DFT results

amorphous HfO2 with 6.7 F per nm², Cl atom (bonded to B) of intact adsorbed BCl3, coverage 0.84 per nm²; r2SCAN on r2SCAN+rVV10 geometries (remark: one small patch, and a learned potential made the glass; the surface is metastable, as it has a lower form); ground-state Bader charge of Cl: -0.70 e; Bader charge on core-ionised Cl, counting the hole's positive charge: 0.04 e; gain in QTAIM electron population of the adsorbate due to the core hole (exaggerates the charge transfer): 0.15
ZrSiO4 (I41/amd), vacancy of O next to interstitial H, charge -1, atom: O with 1 Si at 1.62 Å and 2 Zr at 2.25 to 2.34 Å, 4.1 Å from the defect; PBEsol ΔSCF on r2SCAN geometries (remark: such values missed their lab check); O 1s core-level shift relative to the perfect crystal: -0.70 eV
tetragonal tungsten disilicide (I4/mmm), Re diffusion by exchange with a vacancy, on W's site, paired with a vacancy of W, rich limits set by the pure elements or spontaneous vacancies, ignoring other compounds; optB86b-vdW on r2SCAN geometries (remark: the same calculation in r2SCAN missed its lab check; may not be converged with the cell's size; a structure wasn't relaxed in its final electronic state; an upper bound; diffusion in real samples may be far faster); W-rich activation energy for diffusion via equilibrium vacancies: 9.40 eV; Si-rich activation energy for diffusion via equilibrium vacancies: 8.48 eV
the reaction SiH3Cl* → SiH3* + Cl* on Si-terminated tetragonal MoSi2(112) precovered with 5.6 I per nm², 1.24 nm² cell; rev-vdW-DF2 (remark: this method missed its lab check on clean surfaces' barriers; the barrier may be too high, as the path starts above the reactants' lowest state; the surface itself rearranges; the layer rearranges into a higher form than its reference, and a lower one may exist; the search may have missed a lower arrangement of the layer; it binds differently on the clean surface); ΔΔE_TS (covered − clean, each vs. gas phase): 1.24 eV
cubic carbon (Fd-3m), B_i defect, charge -1; PBEsol (partly with r2SCAN force constants) + T-matrix (remark: not checked against measurements; from a small supercell, whose images affect the defect strongly); f_res,min from the phonon scattering phase shifts, sharp or broad resonance: 11 THz
amorphous Si3N4 with 4.3 F and 4.3 NH per nm², etch step (*N)2SiF2 + Cl(g) → (*N)SiClF2 + *N• (Cl• breaking the Si-N back bond, from the Si side; once the site has reacted with 1 HF), at a site where one Si atom starts bonded to F at 1.58, F at 1.58, N at 1.73, N at 1.74 Å, 1.16 nm² cell; RPBE//r2SCAN+rVV10 (remark: r2SCAN+rVV10 missed its lab check on barriers; a barrierless path may exist; a higher saddle may lie on the way; a lower path may exist; any barrier to the etchant's arrival is left out; its edge-sharing tetrahedra may be unusually reactive; one patch of a glass that a learned potential made; one site of one small amorphous model; semilocal DFT tends to lower or remove radicals' barriers; the saddle covers only a later part of the step; the surface is metastable, as it has a lower form; without the halogen atom's spin-orbit coupling); E_TS relative to the separated reactants: 0.28 eV
Ti2AlC (P63/mmc), N trapped at a vacancy of Ti, N next to 2 Al and 2 Ti, one Al atom moved from its own site to a site of Ti; PBEsol on rescaled r2SCAN geometries (remark: not checked against measurements; the lone vacancy reconstructs, with one Al atom moved from its own site to a site of Ti); interstitial N–vacancy binding energy without zero-point correction (positive = attractive): 0.14 eV; E_b(N–vacancy) for interstitial N (positive = bound, incl. r²SCAN ZPE): 0.16 eV
amorphous oxide of In and Zn in the atomic ratio 5:1, O atom (bonded to 3 In; to 4 In without the defect; 2.90 Å from the defect) at an O vacancy (charge +2; the missing O was bonded to 2 In and 1 Zn; nearest metals Zn at 2.1 Å, In at 2.5 Å, In at 2.5 Å, Zn at 2.6 Å and In at 3.4 Å); DFT (r2SCAN) (remark: not checked against measurements; a learned potential made the glass; without the cell's charged background, about 0.2 eV higher per unit of positive charge; with the core hole its sign may differ); initial-state O 1s core-level binding energy shift relative to the O average in the defect-free film: -0.26 eV; defect-induced initial-state shift in the O 1s binding energy of the same atom: 0.00 eV
N interstitial at the (112)[1-10] symmetric tilt GB in θ-CuAl2, one solute atom per 0.83 nm²; DFT (r2SCAN) (remark: not checked against measurements; it's nearly two separate defects in one place; on the faces it's nearly two separate defects; the fracture surfaces are metastable; may depend strongly on the coverage); ΔW_sep per solute atom (Rice-Wang), solute at the most stable site of either fracture surface, negative for embrittlement: 0.02 eV; segregation-induced change in ideal work of fracture per unit area, solute at its most stable site on either fracture surface: 0.00 J/m2
aqueous oxidation of the Si-As bond of SiH2(OH)-AsH2 (a cluster model of arsenic-doped silicon) by H2O2 with HF, 3 further explicit waters, etchant at 1 mol/L, its parts already together, a second alternative to the lowest path found, multistep oxidation; r2SCAN-D4/SMD//B3LYP-D4 (remark: this method missed its lab check); Gibbs free energy barrier at 25 °C (largest rise from the reactants or any preceding minimum): 60.2 kJ/mol
one fluorine atom introduced into the amorphous Ta50N32O18 structure, mean over cells, without zero-point energy; PBEsol on rescaled r2SCAN geometries (remark: not checked against measurements; a site's energy may be too low, if the glass itself settled; a cell of the glass isn't fully settled; a most stable site has a host atom moved to another place, and a lower one may have been missed; a learned potential made the glass); solution energy per atom at the energetically most favourable site, relative to F2(g): -4.22 eV
cleavage of the Si–O bond by aqueous F⁻ in the SiF3-OSiH3 cluster model of SiO2, no further explicit waters, etchant at 1 mol/L, associative path; ωB97M-V/SMD//B3LYP-D4 (remark: this method missed its lab check; with so few waters the separated reactants lie too high, so the etchant seems too reactive); Gibbs free energy of association of the separated reactants into the reactant complex at 25 °C: 16.3 kJ/mol; relative Gibbs energy of the intermediate adduct (25 °C, separated reactants taken as zero): -114.6 kJ/mol; free energy of the product complex with respect to the isolated reactants at 25 °C: 33.0 kJ/mol
interstitial C at the Σ11 (113)[1-10] symmetric tilt grain boundary in fluorite CoSi2, 1.07 solute atoms per nm²; DFT (r2SCAN) (remark: not checked against measurements); lowest segregation energy relative to the same kind of site in bulk CoSi2 (negative if bound): -0.83 eV
H-terminated Si0.5Ge0.5(100)-(2×1), one H per dimer atom, with Cl replacing H at 6.5 nm⁻², recoil ejection of GeCl from the surface, kick along the outward normal to the group GeCl as a whole, which has 3 Ge-Si bonds to the surface and whose Ge lies 2.09 Å below the highest atom, 1.22 nm² cell at 0 K; DFT (r2SCAN) (remark: not checked against measurements); unrelaxed removal energy of neutral GeCl (all atoms fixed): 5.43 eV
Si adatom on W(211); transition-state theory on r2SCAN+rVV10 with PBEsol's prefactor (remark: this method missed its lab check on barriers; the program warned about an electronic state; the slab's magnetism may be an artefact); single-path hopping rate in the second most favourable direction at 25 °C: 1.7e-19 s⁻¹; single-path hopping rate in the second most favourable direction at 100 °C: 3.6e-13 s⁻¹; single-path hopping rate in the second most favourable direction at 250 °C: 5.8e-06 s⁻¹; single-path hopping rate in the second most favourable direction at 400 °C: 0.058 s⁻¹
orthorhombic rhodium silicide (Pnma), Zr_Rh defect, rich limits set by the pure elements or spontaneous vacancies, ignoring other compounds; optB86b-vdW on r2SCAN geometries (remark: not checked against measurements; may not be converged with the cell's size); Zr impurity formation energy in the Rh-rich limit, referenced to bulk Zr: 1.50 eV; Zr impurity formation energy in the Si-rich limit, referenced to bulk Zr: -0.07 eV